DFT results

compound & space group & system & theory & remark & result \\
\hline
*CH$_{2}$CHCHCH$_{2}$O → *CH$_{2}$CHCHCH$_{2}$ + *O over Ru(0001) & - & - & harmonic transition-state theory on rev-vdW-DF2 & this method missed its lab check on barriers & log10(k$_{1}$/s⁻¹), forward step, T = 200 °C 6.9; log10(k$_{1}$/s⁻¹), forward step, T = 300 °C 8.1; log10(k$_{1}$/s⁻¹), forward step, T = 400 °C 8.9; lg(k$_{rev}$/s⁻¹) at 300 °C, site-normalised, unit coverages -1.8 \\
benzotriazole adsorbed on amorphous SiO2 with 4.1 OH per nm² & - & 0.69 intact molecules per nm² & ωB97M-V//r2SCAN+rVV10 & the same calculation in r2SCAN+rVV10 missed its lab check; one small patch, and a learned potential made the glass; the surface is metastable, as it has a lower form & E$_{ads}$ (negative for stable adsorption) -1.43 eV \\
D022 Al3Ti(112) / 7.3 F atoms per nm² / D022 Al3Ti(112) junction & - & layers listed bottom-up, with close-packed rows aligned and the two leads in twin orientation & PBEsol + Landauer transport & the same calculation in r2SCAN missed its lab check on sharp joins of pure metals; an idealized interface; its magnetic state is unsure; a lower structure may exist & specific resistance of the spin-up channel 5.13 fΩ m²; RA_↓ 5.13 fΩ m² \\
SiI2OCH(CH3)2 adsorbed on Si-terminated C54-TiSi2(111) & - & - & rev-vdW-DF2 & - & largest Si-I bond length inside the adsorbate 2.56 Å \\
gaseous SnMe3(OtBu) & - & - & PBE0-D3(BJ) & - & molecular dipole moment 1.64 D; energy of the highest-lying occupied molecular orbital -6.96 eV; calculated H-L gap 6.54 eV; E$_{ZPE}$ 612.5 kJ mol⁻¹; standard molar entropy at 298 K 516 J/(mol K); calculated harmonic wavenumber of the strongest IR absorption band 780 cm^-1 \\
interface between two L1_2-Al$_{3}$Sc(111) slabs with 8.1 interfacial Cl atoms per nm² & - & layers listed bottom-up, with close-packed rows aligned and the two leads in twin orientation & r2SCAN meta-GGA & this method missed its lab check; an idealized interface; the parted faces rebuild; a lower structure may exist & W$_{sep}$,min 0.26 J/m2 \\
ligand-exchange pathway from SiBr$_{4}$ + Zn(C$_{2}$H$_{5}$)$_{2}$ to SiBr$_{3}$CH$_{2}$CH$_{3}$ + Zn(C$_{2}$H$_{5}$)Br in the gas phase & - & - & ωB97M-V//ωB97X-D3(BJ) & - & ratio of the Eckart tunneling-corrected to the uncorrected rate constant for the highest TS at 100 °C 1; ratio of the Eckart tunneling-corrected to the uncorrected rate constant for the highest TS at 200 °C 1; ratio of the Eckart tunneling-corrected to the uncorrected rate constant for the highest TS at 300 °C 1; ratio of the Eckart tunneling-corrected to the uncorrected rate constant for the highest TS at 400 °C 1 \\
step MoF$_{6}$* + H* → MoF$_{5}$* + HF* on Mo$_{5}$Si$_{3}$(110) with Si termination & - & - & optB88-vdW//rev-vdW-DF2 & the same calculation in rev-vdW-DF2 missed its lab check; a much lower path may exist; DFT didn't follow the whole path & reaction barrier referenced to the separately adsorbed reactants 1.74 eV \\
gaseous MoCpCl(CO)2 & - & name: dicarbonylchloro(cyclopentadienyl)molybdenum & r2SCAN-D4//ωB97X-D3(BJ) & a ground state's spin is unsure & electronic energy difference (triplet minus singlet) 0.06 eV \\
4H-SiC & - & Cu$_\text{Si}$, 4H polytype, charge -2, spin 1/2, on the hexagonal site of Si, about Cs symmetry, nucleus: Si with 4 C at 1.82 to 1.90 Å, 3.08 Å from the atom with the most spin, mean of 4 alike & r2SCAN on HSE06 geometries & the isotropic part lacks core polarization & ²⁹Si isotropic hf coupling (A$_{xx}$ + A$_{yy}$ + A$_{zz}$)/3 11.9 MHz; anisotropic ²⁹Si hyperfine constant b (A∥ = a + 2b) -0.35 MHz \\
a-In–Ga–Zn–O with cation ratio In:Ga:Zn = 1:3:6 & - & O atom (bonded to 2 Ga and 1 Zn at 1.85 to 1.99 Å), non-defective cell, melt-quench realization 3 & r2SCAN with semicore states & such values missed their lab check; a learned potential made the glass & ¹⁷O quadrupolar coupling constant C_Q 5.41 MHz \\
CuCl(110) & - & reaction Cu* + Cl* + CH3COOH(g) → Cu vacancy + Cu(CH3COO)(g) + HCl(g) at a top Cu atom (originally bonded to 3 Cl), 1.60 nm² cell & HSE06-D3(BJ)//r2SCAN+rVV10 & r2SCAN+rVV10 missed its lab check on which materials etch; the whole slab distorted, so it may not be the real surface & ΔE$_{rxn}$ per atom removed (overall reaction) 4.09 eV \\
product complex of the gas-phase ligand exchange Ir(acac)(CO)2 + AlH(CH3)2 → IrH(CO)2 + Al(acac)(CH3)2 & - & singlet; acac: acetylacetonate & PW6B95-D3(BJ)//ωB97X-D3(BJ) & not checked against measurements & H − H(separated reactants) at 298 K -186.3 kJ mol⁻¹ \\
beta-Si$_{3}$N$_{4}$ & - & Pt$_\text{i}$, lowest-energy configuration for each charge state & r2SCAN meta-GGA & not checked against measurements & lowest eigenvalue of the elastic dipole tensor in charge state -2, with the Fermi level at the VBM (positive for lattice expansion) 4.8 eV; elastic dipole P$_{mid}$ (intermediate eigenvalue, positive for outward expansion of the crystal), charge -2, E$_{F}$ = VBM 4.8 eV; highest principal component of the elastic dipole tensor, P$_{max}$ (charge state -2, Fermi level at the valence band maximum, positive for expansion of the host) 13.8 eV \\
monoclinic HfO$_{2}$ & - & Co$_\text{i}$, charge +2, spin 1/2, about Ci symmetry, nucleus: O with 4 Hf at 2.17 to 2.23 Å, 3.1 Å from the atom with the most spin, mean of 2 alike & r2SCAN on HSE06 geometries & - & nuclear quadrupole coupling constant of ¹⁷O -0.59 MHz; N↑ − N↓ in the atom's Voronoi cell 0.001 electrons \\
antipolar orthorhombic (Pbca) HfO2 with Mg on 3.12% of the cation sites and compensating vacancies on 1.56% of the O sites & - & clamped to the polar phase's (111) plane at +1% biaxial strain, in its own lowest orientation, one quasi-random Hf31MgO63 cell & r2SCAN meta-GGA & not checked against measurements & energy referenced to the polar Pca21 film -6.2 meV per formula unit \\
the gas-phase abstraction TiCl3 + H → TiCl2 + HCl & - & - & PBE0-D3(BJ)//ωB97X-D3(BJ) & the same calculation in ωB97M-V missed its lab check on transition metals' reaction enthalpies & Δ$_{r}$H(298 K) 8.0 kJ mol⁻¹ \\
indium gallium oxide (amorphous, 3 In per 1 Ga) & - & In atom (with a share of the trapped electrons; neighbours O at 2.08, 2.10, 2.19, 2.27 and 2.38 Å; nearest metal In at 3.05 Å; 5.49 Å from the defect) at interstitial H (charge -1; as a hydroxyl; nearest metals In at 2.6 Å, Ga at 2.6 Å, In at 2.8 Å, In at 2.8 Å and In at 3.1 Å) & r2SCAN meta-GGA & a learned potential made the glass; it may ionize in a larger cell; metals trap two of the electrons, and in HSE06 such forms are almost never as stable as charge +1; includes a lasting rearrangement of the glass & change in s-orbital occupation in the atomic sphere relative to the same atom in the defect-free structure 0.05 \\
antiparallel bilayer of CdI2-type CaCl2 on InSe midway between AbbA BaC and AbbA CbA stacking & - & registry given bottom first, anions in caps, strained to a shared lattice constant a & rev-vdW-DF2 & not checked against measurements; sensitive to the choice of valence shells & E − E(AbbA BaC) 17.57 meV per unit cell; interlayer distance between facing atomic planes 3.191 Å \\
removal of one chlorine atom from an isolated TiCl(OH)$_{2}$ molecule to leave Ti(OH)$_{2}$ & - & - & B2GP-PLYP-D3(BJ)//ωB97X-D3(BJ) & not checked against measurements & bond dissociation energy at 0 K 4.82 eV \\
diamond cubic Si & Fd-3m & vacancy of Si next to interstitial F, charge 0, spin 1/2, about Cs symmetry, nucleus: Si with 4 Si at 2.36 Å, 5.85 Å from the atom with the most spin, mean of 2 alike & r2SCAN on HSE06 geometries & the isotropic part lacks core polarization & ²⁹Si isotropic hf coupling (A$_{xx}$ + A$_{yy}$ + A$_{zz}$)/3 -18.5 MHz; anisotropic ²⁹Si hyperfine constant b (A∥ = a + 2b) -2.16 MHz \\
CH$_{3}$C(CH$_{3}$)N_ads on tungsten (110) & - & - & r2SCAN+rVV10//rev-vdW-DF2 & the same calculation in rev-vdW-DF2 missed its lab check & formation energy relative to CH$_{4}$(g), NH$_{3}$(g) and H$_{2}$(g) 0.69 eV \\
C & Fd-3m & Mo on C's site, charge -1, 1 unpaired electron & HSE06 hybrid DFT & rough, as its electronic state depends on the k-points & distance between Mo and its 4 nearest C neighbours 1.84 Å \\
an adlayer of SiF on Rh(111) & - & 1.01 nm² cell & rev-vdW-DF2 & the surface itself rearranges & Φ at 11.9 adsorbates per nm² 6.23 eV; q$_{Bader}$ per adsorbate (average, 11.9 nm⁻²) 0.76 e \\